Calculated properties

## Mg2SnSiAs4 in #82, n-type carriers
r2SCAN + spin-orbit coupling results
maximum PF/τ at 300 K: 10 ×10¹⁰ W/(m K² s)
maximum PF/τ at 600 K: 36 ×10¹⁰ W/(m K² s)
maximum PF/τ at 900 K: 63 ×10¹⁰ W/(m K² s)

## Ba3Zn6Si4TeO20 in #12, n-type carriers
HSE06 + spin-orbit coupling results
maximum PF/τ at 300 K: 2.7 ×10¹⁰ W/(m K² s)
maximum PF/τ at 600 K: 7.3 ×10¹⁰ W/(m K² s)
maximum PF/τ at 900 K: 12 ×10¹⁰ W/(m K² s)